Calculated properties

With HSE06 on r²SCAN geometries, we obtain for a Zn atom (bonded to 4 O; 3.18 Å from the defect) at an O vacancy holding one H (charge -1; as H on metal; the missing O was bonded to 1 Ga and 2 Zn; nearest metals Ga at 1.6 Å, Zn at 2.4 Å, Zn at 2.8 Å, Zn at 3.3 Å and Ga at 3.3 Å) in amorphous InGaZnO4 of low density (5.53 g/cm³) (remark: such values missed their lab check; a learned potential made the glass; metals trap two of the electrons, and in HSE06 such forms are almost never as stable as charge +1) a ⁶⁷Zn quadrupolar coupling constant C_Q of -23.0 MHz.